bare tetragonal SrTiO3(001), SrO-ended, ordered monolayer of the amine C4H11N (R-NH2 → RNH2*, R = butyl), 3.3 molecules per nm², 1 per cell; rev-vdW-DF2 (remark: this kind of calculation missed its lab check); film thickness from the topmost atom of the uncoated substrate to the topmost atom of the monolayer, ignoring hydrogen 3.7 Å
gas-phase adduct of MoBr$_4$ with SiH$_2$Cl$_2$ preceding the silylation step that forms Mo(SiHCl$_2$)Br$_3$ and HBr, triplet; ωB97X-D3(BJ); H-Br bond distance (bond that forms during the reaction) 3.20 Å; MBO of the H–Br bond that forms in the reaction 0.00
bare Pd(111) surface, O atom (in OH; bonded to H, and to Pd of the surface; accepting an H bond from O) of reacted H2O2 (split into 2 × OH (on Pd)), coverage 0.95 per nm²; PBEsol ΔSCF on r2SCAN+rVV10 geometries (remark: other products may be lower); BE(O 1s) relative to the Fermi edge with single-line experimental calibration 529.61 eV
Ge(100)(2×1) with two F atoms per dimer (one on each Ge), etch step (*Ge)2(*GeF)GeF + MeOH(g) → (*Ge)2(*GeF)Ge(OCH3) + HF(g) (MeOH replacing F), 1.28 nm² cell; r2SCAN+rVV10; zero-point vibrational energy (ZPVE) correction to the barrier height from the adsorbed state -0.03 eV; zero-point vibrational energy (ZPVE) contribution to the transition state energy relative to isolated reactants 0.03 eV; ZPE correction to the reactant adsorption energy 0.06 eV; vibrational zero-point energy of the separated products relative to that of the separated reactants -0.07 eV
the reaction Rh(MeCp)(chd)* + O* → Rh(cyclo[CH2CHCHCHCHCH])(MeCp)* + OH* on Rh(111) precovered with 7.6 O per nm², 1.57 nm² cell, chd: 1,3-cyclohexadiene; harmonic transition-state theory on RPBE//rev-vdW-DF2 (remark: includes a transfer of charge that depends on the cell, and is probably overstated; the layer has a lower arrangement that the search missed; the layer rearranges into a higher form than its reference, and a lower one may exist; the search may have missed a lower arrangement of the layer; may be too fast, as any rise to the separated fragments isn't counted); log10 of the forward rate coefficient in s⁻¹ per surface site at 200 °C, for unit coverages of the reactants 7.1; log10 of the forward rate coefficient in s⁻¹ per surface site at 300 °C, for unit coverages of the reactants 8.1; log10 of the forward rate coefficient in s⁻¹ per surface site at 400 °C, for unit coverages of the reactants 8.8
monoclinic HfO2 (space group P21/c), F on O's site next to Y on Hf's site, charge -1, spin 1/2, on the O site with 3 Hf at a mean 2.08 Å, about C1 symmetry, nucleus: F with 2 Hf at 2.16 to 2.22 Å, 1 Y at 2.24 Å and 1 O at 2.47 Å, part of the defect, 2.16 Å from the atom with the most spin; r2SCAN on HSE06 geometries; ∫(ρ↑ − ρ↓) dV over the atom's Voronoi cell 0.009 electrons
H interstitial in 3:1:2 (In:Ga:Zn) amorphous In-Ga-Zn oxide, 168-atom sample no. 2, Fermi level at the conduction band minimum, against ½H2; HISS (remark: a learned potential made the glass; not checked against measurements); formation energy of the energetically most favourable site, charge +1 -1.15 eV
regular Si-N bond near the nitrided SiO$_2$/4H-SiC interface on the polar faces, 0.3 Å into the amorphous SiO2 from interface 1, the Si face, (0001), of 4H-SiC against nitrided SiO2, total charge 0, reaction: among the atoms of Si-N + HCl, a step that breaks Si-C and Cl-H and forms Si-Cl, Si-C and N-H; HSE (remark: one path at one site in one model; not checked against measurements); E$_{FS}$ relative to neutral site + HCl(g) 0.58 eV
amorphous In-Ga-O with In:Ga = 2:1, In atom (neighbours O at 2.05, 2.11, 2.14, 2.22 and 2.23 Å; nearest metal In at 3.22 Å; 2.34 Å from the defect) at an O vacancy (charge +2; the missing O was bonded to 4 In; nearest metals In at 2.2 Å, In at 2.3 Å, In at 2.3 Å, In at 2.5 Å and In at 3.6 Å); r²SCAN (remark: such values missed their lab check, which had only other elements; a learned potential made the glass; the sign means little, as η is near 1); quadrupole coupling constant C_Q of ¹¹⁵In -296 MHz; asymmetry parameter η of the electric field gradient tensor 0.97
4H-SiC (space group P63mc), C on Si's site next to a vacancy of Si, on the hexagonal site of Si and the quasi-cubic site of Si, net spin 2 μB at charge 0 and 3 μB at charge -1, in a metastable form at charge 0; r²SCAN (remark: may be a broken-symmetry spin state; the spin is unsure; such values missed their lab check); emission bandwidth at 0 K for electron capture by a center of charge 0 0.31 eV; luminescence band width at 0 K for capture of a hole by the defect with charge -1 0.31 eV
amorphous indium gallium zinc oxide with an atomic ratio of In:Ga:Zn = 1:2:1, O atom (bonded to 2 In and 1 Ga; 2.97 Å from the defect) at an O vacancy (charge 0; the missing O was bonded to 1 In and 2 Ga; nearest metals Ga at 1.5 Å, Ga at 1.8 Å, In at 2.9 Å, In at 2.9 Å and Zn at 3.2 Å); r²SCAN (remark: such values missed their lab check; a learned potential made the glass); oxygen-17 quadrupolar coupling C_Q 4.37 MHz; asymmetry parameter η of the electric field gradient tensor 0.45
Zr at the coincidence interface of Ir(111) with O-terminated α-quartz SiO2(0001), one solute atom per 0.83 nm², matched at 13:4 surface cells, rotated by 13.9°, SiO2 strained by -0.4% and -0.4%; GGA-PBEsol (remark: the same calculation in r2SCAN missed its lab check; an idealized interface, with no sites tried inside the SiO2; the partner has distorted; may depend strongly on the coverage; the fracture surfaces are metastable; the bare oxygen-rich face may have a lower form); change in Griffith work of interfacial separation per solute atom (Rice-Wang, negative if embrittling), solute on the iridium fracture surface 2.94 eV
amorphous indium gallium zinc oxide with an atomic ratio of In:Ga:Zn = 1:3:2, O atom (bonded to 1 In and 2 Ga; 3.78 Å from the defect) at interstitial H (charge -1; as H on metal; nearest metals In at 1.9 Å, Ga at 1.9 Å, Zn at 2.0 Å, Ga at 3.1 Å and Ga at 3.3 Å); r²SCAN (remark: not checked against measurements; a learned potential made the glass; usually not the lowest form at this charge; without the cell's charged background, about 0.2 eV higher per unit of positive charge; with the core hole its sign may differ); initial-state O 1s core-level shift (CLS) from the mean O binding energy in the defect-free film -0.09 eV; initial-state ΔBE(O 1s) vs. the same atom without the defect -0.16 eV
amorphous indium gallium zinc oxide with an atomic ratio of In:Ga:Zn = 2:1:3, Zn atom (bonded to 5 O at 1.94 to 2.50 Å), defect-free, quenched sample 4; r²SCAN (remark: such values missed their lab check; a learned potential made the glass; the sign means little, as η is near 1); ⁶⁷Zn NQCC (C_Q) 17.8 MHz; asymmetry parameter η of the electric field gradient tensor 0.98
(111)-oriented diamond with hydrogen termination (one H per topmost C), those unreacted C-H bonds that were held in place (12 per cell) around the step C-H* + SiMe3(NMe2) → C-SiMe3* + HNMe2, 0.9 nm² cell; finite-field PBEsol (remark: not checked against measurements; the product may have lower forms; each bond is taken as a local mode); total integrated IR intensity of their stretching bands after the step (out-of-plane polarization) 119 km/mol
SiI$_2$N(CH$_3$)$_2$* dissociation to SiIN(CH$_3$)$_2$* and I* on Mo/Si-terminated t-MoSi$_2$(110); rev-vdW-DF2 (remark: this method missed its lab check; an adsorbate has partly split; no saddle was found on the path); forward barrier on the proposed reaction coordinate, measured from the adsorbed reactant 0.01 eV
cubic Y$_2$O$_3$ (space group #206), Si–Ca defect pair ($\mathrm{Si_{Y}}$–$\mathrm{Ca_{Y}}$), charge +1, C1 symmetry, local vibrational mode: the 2nd highest of 4, mainly a stretch of O-Si; r²SCAN; fractional contribution to the kinetic energy of the mode from one oxygen atom located 1.68 Å from the defect silicon 0.42; proportion of the vibrational mode's kinetic energy localised on the silicon of the defect 0.39; fractional contribution to the kinetic energy of the mode from one oxygen atom located 1.67 Å from the defect silicon 0.07; fractional contribution to the kinetic energy of the mode from one oxygen atom located 1.69 Å from the defect silicon 0.06; vibration angle of the defect's Si atom from a ⟨110⟩ direction 21 deg
sapphire (Al$_2$O$_3$), Zn–Cl defect pair ($\mathrm{Zn_{Al}}$–$\mathrm{Cl_{O}}$), in its lowest form at each charge; DD-r2SCAN (remark: not checked against measurements); algebraically smallest eigenvalue of P$_{ij}$, the elastic dipole tensor, in the 0 charge state (positive if the crystal expands) 19.1 eV; median of the three elastic dipole tensor eigenvalues for the defect with charge 0 (positive when the crystal tends to expand) 27.2 eV; highest principal component of the elastic dipole tensor, P$_{max}$ (charge state 0, positive for expansion of the host) 35.7 eV
the reaction CH2CHNH2* → CHCHNH2* + H* on Al-terminated Ni2Al3(10-11); RPBE//rev-vdW-DF2 (remark: a much lower path may exist); E$_a$ from the adsorbed reactant 1.53 eV; transition-state energy relative to the gas-phase reactant -0.01 eV
first transition state in the aqueous acid hydrolysis of the Si-O bond of Si(OH)$_2$F-OSi(OH)$_3$ (a cluster model of SiO$_2$) with H$_3$O⁺, 4 further explicit waters, etchant at 1 mol/L, associative path; at this point: Si-O forms; B3LYP-D4/C-PCM; Si–O_LG distance (LG: leaving group) 1.621 Å; magnitude of the imaginary vibrational frequency 163 1/cm; Si···O distance for the bond being formed 2.281 Å; entering group–reaction centre–leaving group angle 81 deg
MgZnO$_2$ (Pmc21) with 12.5% of the Zn sites occupied by Al (2.6×10²¹ cm⁻³), ordered alloy, periodic array of neutral dopants, at the undoped r2SCAN lattice; r²SCAN (remark: not checked against measurements); spin-orbit correction to the Fermi energy measured from the conduction band minimum of the undoped host with rigid bands at the same electron density -0.001 eV
orthorhombic TiSi$_2$ (space group #63), Ga on the Si site, the lowest of the inequivalent sites, rich limits set by the pure elements or spontaneous vacancies, ignoring other compounds; r²SCAN (remark: not checked against measurements); Ga impurity formation energy in the Ti-rich limit, referenced to bulk Ga -0.74 eV; Ga impurity formation energy in the Si-rich limit, referenced to bulk Ga -0.03 eV
monoclinic Ga$_2$O$_3$, Sn–Li defect pair ($\mathrm{Sn_{Ga}}$–$\mathrm{Li_{Ga}}$), in its lowest form at each charge; HSEsol (remark: not checked against measurements); relaxation volume for q = +1, E$_F$ at the VBM 8.7 Å^3; relaxation volume of the defect with charge +1, electron chemical potential at the CBM 15.8 Å^3
amorphous In-Zn oxide (In:Zn = 1:5), Zn atom (bonded to 4 O at 1.94 to 2.00 Å), defect-free, quenched sample 5; HSE06 on r2SCAN geometries (remark: such values missed their lab check; a learned potential made the glass); ⁶⁷Zn NQCC (C_Q) 22.5 MHz
reaction WO2Cl2(g) + 2 H2(g) + 2/3 NH3(g) → W(s) + 1/3 N2(g) + 2 HCl(g) + 2 H2O(g); ωB97M-V with measured sublimation enthalpies (remark: this method missed its lab check); Δ$_r$H(298 K) 0.14 eV
I:CdS in the wurtzite (P6₃mc) structure at [I] = 2.8×10²⁰ cm⁻³, i.e. 1.39% of the S sites, periodic array of neutral dopants, at the undoped r2SCAN+rVV10 lattice, site symmetry 3m; r²SCAN (remark: not checked against measurements); average bond length around I 2.963 Å; shortest nearest-neighbour bond length at the iodine atom 2.954 Å; longest bond distance from I to its first coordination shell 2.990 Å; I off-center displacement 0.04 Å; mean undoped-host bond length at the substitution site 2.534 Å
cubic CoFe (space group #221), in shear on (112) along [-1-11], other stresses relaxed; GGA-PBEsol; ΔV/V$_0$ at shear strain γ = 1.4% 0.0 %; ΔV/V$_0$ at shear strain γ = 3.5% 0.0 %; ΔV/V$_0$ at shear strain γ = 7% 0.0 %; ΔV/V$_0$ at shear strain γ = 10.5% 0.0 %; ΔV/V$_0$ at shear strain γ = 14% 0.0 %; ΔV/V$_0$ at shear strain γ = 17.5% -0.1 %
aqueous oxidation of the Si-Si bond of SiF3-SiH2CH3 (a cluster model of carbon-doped silicon) by HO2⁻, 3 further explicit waters, etchant at 1 mol/L, multistep oxidation; LC-ωPBE-D3(BJ)/SMD//B3LYP-D4 (remark: this method missed its lab check; no saddle was found, so a constrained structure stands in for it); ΔG‡(TS1) vs. separated reactants (Si–O formation, 25 °C) 22.5 kJ mol⁻¹
Se vacancy with added NH near the interface of amorphous HfO2 on monolayer WSe2, 1.6 Å into the monolayer WSe2 from interface 1; HSE06+D3(BJ) (remark: one site in one model; not checked against measurements); passivation reaction energy (negative if exothermic) exchanging atoms with N2 molecules and H2 molecules (Fermi level at mid-gap of monolayer WSe2) -3.25 eV; passivation reaction energy (negative if exothermic) from NH3, releasing H2 (Fermi level at mid-gap of monolayer WSe2) -2.14 eV
uncoated wurtzite-phase ZnO (10$\bar{1}$0), ordered monolayer of the thiol C6HF5S (R-SH → RS* + H*, R = pentafluorophenyl, H* on a surface anion), 2.39 molecules per nm², 2 per cell; rev-vdW-DF2 (remark: this kind of calculation missed its lab check); film thickness from the topmost atom of the uncoated substrate to the topmost atom of the monolayer, ignoring hydrogen 5.4 Å
homogeneous gas-phase protolytic reaction between Ru(NH$_2$)F$_4$ and NH$_3$ producing Ru(NH$_2$)$_2$F$_3$ and HF; ωB97X-D3(BJ); Ru–F interatomic distance for the bond that reacts in the first reactant 1.90 Å; Mayer bond order in reactant 1 of the Ru–F bond involved in the reaction 0.80; Hirshfeld atomic charge on ruthenium in reactant 1 0.88 e; second reactant's reacting H–N bond length 1.01 Å; Mayer bond index for the H-N bond that reacts in the second reactant 1.00
zinc-blende AlP (space group F-43m), interstitial Pt, with the pure elements as reservoirs; rev-vdW-DF2 with HSE06 band edges (remark: a lower state may be missing; not checked against measurements); defect formation enthalpy with the Fermi energy at midgap 1.45 eV; favored charge state for the Fermi level at the gap center 0.00 e